Calculations on CsC6(0001) (R-3m) with r²SCAN+rVV10 yield an E_surf of 0.4 J m⁻².

Calculations on BaGeO3 (R-3) with vdW-DF3-opt2 yield a mean atomic volume of 14 Å3/atom.